Calculated properties

AlF(CH3CH(CH2)CH3)2(ads) on Al-terminated ZrAl3(110) in the D0₂₃ structure by rev-vdW-DF2 (remark: some starts fell apart, so it may be short-lived) => change in zero-point vibrational energy (ZPVE) upon adsorption -0.01 eV, net QTAIM charge on the adsorbate -1.00 e, work function change upon adsorption at one adsorbate per 2.45 nm² -0.14 eV, highest harmonic vibrational frequency of the adsorbate 3002 cm^-1
a-InGaZnO (In:Ga:Zn = 3:1:1), O atom (bonded to 2 In, 1 Ga and 1 Zn; 3.17 Å from the defect) at an O vacancy (charge 0; the missing O was bonded to 4 In; nearest metals In at 1.8 Å, In at 1.9 Å, In at 2.3 Å, In at 2.8 Å and Zn at 3.8 Å) by DFT-r2SCAN (remark: not checked against measurements; a learned potential made the glass; the structure isn't a minimum in HSE06; includes a lasting rearrangement of the glass; with the core hole its sign may differ) => O 1s binding energy shift without final-state effects, relative to the O average in the defect-free film 0.20 eV, initial-state ΔBE(O 1s) vs. the same atom without the defect -0.13 eV
ruthenium monosilicide (Pm-3m), vacancy-mediated chromium diffusion, substituting for Si, as a complex with a vacant Si site by optB86b-vdW on r2SCAN geometries (remark: not checked against measurements; activation energies built on it missed their lab check) => 3D migration barrier 3.65 eV, maximum saddle-point energy of the dopant-moving jumps, with the lowest dopant–vacancy pair as zero 3.65 eV
Al0.75Sc0.25N (wurtzite), Zn content 8.33% and Ti content 8.33% of cation sites, cell relaxed to zero stress, single Al28Sc12Ti4Zn4N48 SQS, all units switched together via the layered hexagonal phase by DFT-PBEsol (remark: the same calculation in r2SCAN+rVV10 missed its lab check; real films switch at far lower fields) => Ec,int from the path's maximum slope, forward direction 8.3 MV/cm, theoretical intrinsic coercivity from the steepest slope of the polarization-reversal path, backward 7.7 MV/cm
bare anatase TiO2(101), N atom (bonded to N, and to Ti of the surface) of intact adsorbed N2O, coverage 0.86 per nm² by HSE06 ΔSCF on r2SCAN+rVV10 geometries (remark: not checked against measurements; less sure, as electrons probably drifted into a level that the hole pulls down) => ΔBE(N 1s) vs. N bonded to N in N2O(g) -0.99 eV
an extra In atom in amorphous Pd80Si20, relaxed from the largest voids, mean over sites by RPBE on r2SCAN geometries (remark: the same calculation in r2SCAN missed its lab check; a learned potential made the glass; single hops understate the barrier to diffusion) => Em of the easiest single hop 0.81 eV
yttrium-doped HfO2 in the polar Pca2_1 phase, Y on 12.5% of cation sites with compensating V_O on 3.12% of O sites, film orientation (001), biaxial strain +2%, one Hf28Y4O62 SQS, switching path: uniform, via Pbcm, oxygen through the cation planes by HSE06 on r2SCAN+rVV10 geometries (remark: not checked against measurements) => polarization reversal barrier 212.4 meV per formula unit
carbon (Fd-3m), H_{i}–S_{C} complex, charge -1, Cs symmetry, atom: the defect's H, with 1 S as neighbours by DFT-r2SCAN => Einstein wavenumber ν̃_E in the stiffest direction with the remaining atoms held fixed 3082 cm^-1, Einstein wavenumber along the intermediate principal axis (all other atoms fixed) 1972 cm^-1, lowest vibrational wavenumber from the single-atom partial Hessian (all other atoms frozen) 1658 cm^-1
reaction CH2CH* → CH2* + CH* on Mo/Si-terminated tetragonal MoSi2(110) by harmonic transition-state theory on rev-vdW-DF2 (remark: this method missed its lab check on barriers) => log10 kf(200 °C) in s⁻¹ 4.1, log10 kf(300 °C) in s⁻¹ 5.7, log10 kf(400 °C) in s⁻¹ 6.7, lg(k_rev/s⁻¹) at 300 °C, site-normalised, unit coverages -1.0
c-silicon, F_{i}–Ge_{Si} complex, total magnetic moment 1 μB for q = 0 and 0 μB for q = -1, metastable configuration at q = -1 by DD-r2SCAN (remark: one charge is never the lowest (negative U); it has rearranged away from the named sites; the pair isn't bound at some charges; one charge would lose its carrier to a band; such values missed their lab check) => free-to-bound emission linewidth at 0 K (hole capture in charge state -1) 0.13 eV
the reaction AlH(CH3)2* → Al(CH3)2* + H* on Al-terminated θ-CuAl2(001) precovered with 6.8 I per nm², 1.46 nm² cell by r2SCAN+rVV10//rev-vdW-DF2 (remark: this method puts whole depositions too far uphill; the surface itself rearranges; an adsorbed state may be short-lived) => ΔE of reaction with adsorbates at infinite separation -0.58 eV
amorphous HfO2 on an amorphous SiO2 substrate, O atom (bonded to 3 Hf at 2.06 to 2.11 Å; 3.9 Å from the defect's centre; 2.1 Å into the amorphous HfO2 from the interface) at interstitial H (charge +1; 5.8 Å into the amorphous HfO2 from the interface) in a stack by PBEsol ΔSCF on HSE06 geometries (remark: atoms' shifts narrowly missed their lab check; one small model of the interface) => O 1s core-level shift relative to the same atom in the defect-free structure 0.00 eV, initial-state term of ΔEB(O 1s) relative to the same atom in the defect-free model 0.03 eV, core-hole screening contribution to the O 1s shift with respect to the same atom in the absence of the defect -0.03 eV
hafnium disilicide (Cmcm), C49 (axes c < a < b), relaxed uniaxial tension in the [001] direction by DFT-r2SCAN (remark: past the first instability in r2SCAN) => relative change in volume ΔV/V0 under 12.5% tensile strain 5.7 %, relative change in volume ΔV/V0 under 15% tensile strain 7.2 %, relative change in volume ΔV/V0 under 17.5% tensile strain 8.7 %, relative change in volume ΔV/V0 under 20% tensile strain 10.0 %, relative change in volume ΔV/V0 under 22.5% tensile strain 11.3 %, relative change in volume ΔV/V0 under 25% tensile strain 12.2 %
F⁻ attack on a Si(GeH3)(SiH3)(OH)-GeH3 cluster representing SiGe with Si–Ge bond rupture in aqueous medium, 3 additional explicit H₂O, etchant at 1 mol L⁻¹, associative reaction path by LC-ωPBE-D3(BJ)/SMD//B3LYP-D4 (remark: this method missed its lab check; no saddle was found, so a constrained structure stands in for it) => Gibbs energy of the Si–Ge cleavage transition state (TS2) at 25 °C measured from the reactants at infinite separation 70.3 kJ mol⁻¹
amorphous indium zinc oxide with an atomic In:Zn ratio of 1:2, O atom (bonded to 1 In and 3 Zn; 3.65 Å from the defect) at interstitial H (charge +1; as a hydroxyl; nearest metals Zn at 2.5 Å, Zn at 2.5 Å, Zn at 2.7 Å, Zn at 2.7 Å and In at 2.8 Å) by DFT-r2SCAN (remark: such values missed their lab check; a learned potential made the glass) => ¹⁷O quadrupolar coupling constant C_Q -2.23 MHz, electric field gradient asymmetry parameter 0.65
α-quartz silica (P3221), Li_{i}–Sn_{Si} complex, charge 0, spin 1/2, about C1 symmetry, nucleus: O with 1 Si at 1.60 Å, 1 Li at 1.86 Å and 1 Sn at 2.07 Å, 2.07 Å from the atom with the most spin by DFT-HSE06 => ¹⁷O HFC principal value Aii (lowest in magnitude) -9.47 MHz, oxygen-17 hyperfine interaction tensor eigenvalue with the middle absolute value -9.73 MHz, largest-magnitude principal value of the ¹⁷O hyperfine tensor -13.6 MHz, core contribution to the ¹⁷O Fermi contact term 0.49 MHz
hexagonal La2O3 (P-3m1), Al on La's site next to interstitial H, charge 0, spin 1/2, about C1 symmetry, nucleus: La with 7 O at 2.41 to 2.99 Å, 3.8 Å from the atom with the most spin by PBEsol on HSE06 geometries (remark: this charge is never the stable one; the cell is far too small for this state) => N↑ − N↓ in the atom's Voronoi cell 0.116 electrons
gas-phase abstraction Pt(CH3)2(cod) + O → Pt(cyclo[CH2CH2CHCHCH2CHCHCH])(CH3)2 + OH, cod: 1,5-cyclooctadiene by r2SCAN-D4//ωB97X-D3(BJ) (remark: the same calculation in ωB97M-V missed its lab check on activation energies) => activation enthalpy ΔH‡ at 298 K for the triplet pathway from isolated reactants -84.2 kJ mol⁻¹
monolayer of PtSe2 atop a polar Al2Se3 monolayer isostructural with α-In2Se3, 1×1 stacked on 1×1, lattice mismatch accommodated by straining the polar layer, polarized away from PtSe2 with its sixfold-coordinated side in contact by r2SCAN+rVV10 (remark: not checked against measurements) => Eb 17.03 meV Å⁻², vdW gap d_vdW (atomic plane to atomic plane) 3.210 angstrom, electrostatic potential offset of the upper vacuum from the lower vacuum -2.155 V, transferred electron density Δn from the polar layer to PtSe2 4.88 ×10¹² cm⁻²
pristine TiN(100), ordered monolayer of the sulfonic acid C8H18O3S (R-SO3H → RSO3* + ½ H2, R = octyl) by optB88-vdW on rev-vdW-DF2 geometries (remark: not checked against measurements; a small difference, which magnifies errors) => grafting energy per additional molecule between grafting densities of 3.20 and 3.74 nm⁻² (negative = favourable) -3.2 eV, grafting energy per additional molecule between grafting densities of 3.74 and 4.48 nm⁻² (negative = favourable) -3.9 eV
Ge dangling bond back-bonded to two Ge and one O near the HfO2/Ge(001) interface, 0.4 Å into the Ge from interface 2, the lower (001) face of Ge against HfO2, total charge -1, reaction: Ge-H + H in a bond of the channel → bare Ge + H2 by DFT-r2SCAN (remark: one path at one site in one model; the bonds that change differ from those named; may include a change elsewhere in the stack; an end point may not be fully relaxed; the path dips below its start; the reactants have a lower arrangement; not checked against measurements) => energy of the initial state relative to the neutral dangling bond alone, H2 in the gas and an electron at the conduction edge of Ge 0.72 eV
reaction Ir(C2H4)2(acac)* → Ir(C2H4)2* + acac* on Ir(111) precovered with 11.2 Al per nm², 1.61 nm² cell, acac: acetylacetonate by r2SCAN+rVV10//rev-vdW-DF2 (remark: the same calculation in rev-vdW-DF2 missed its lab check on clean surfaces' barriers; the surface itself rearranges; the search may have missed a lower arrangement of the layer; DFT didn't follow the whole path; the clean surface's value is doubtful; it binds differently on the clean surface) => transition-state destabilisation relative to the clean surface, both energies referenced to the gas (positive = less stable) -1.34 eV
thermal ALD of Mo5Si3 on Si-terminated Mo5Si3(110) from MoO2Cl2, then SiH3CH3, doses: 10 Pa for 2 s then 100 Pa for 10 s, with 5 s purges by a mean-field microkinetic model on optB88-vdW//rev-vdW-DF2 (worse than guessing on published processes) (remark: this model missed its lab check; some by-products' volatility is assumed; saturation is unsure, as dense layers rebuild the surface; no growth of Mo5Si3, with solid SiO2 favoured; that may be false, as this functional puts deposition too far uphill) => net Mo deposition per ALD cycle at 400 °C 0.00 atoms/nm², net Si deposition per ALD cycle at 400 °C 0.00 atoms/nm²
IrCl3···SiH3N(CH3)2 reactant complex on the gas-phase ligand-exchange pathway to Ir(N(CH3)2)Cl2 + SiH3Cl, triplet electronic state by ωB97M-V//ωB97X-D3(BJ) (remark: not checked against measurements; strong spin-orbit coupling is left out) => H − H(separated reactants) at 298 K -165.3 kJ mol⁻¹